Calculated properties

| Formula | Space group | Case | Method | Density of states within about 0.2 eV of the Fermi level [states/eV per atom] | Mean Fermi velocity [10⁵ m/s] | Energy relative to the unstrained cell [meV/atom] | Mean in-plane stress, positive in tension [GPa] |
|---|---|---|---|---|---|---|---|
| PbTa₂ | I4/mmm, tetragonal | -3.6% biaxial strain in the (110) plane, other dimensions held | LDA | 0.388 | 5.351 | 70.11 | -18.02 |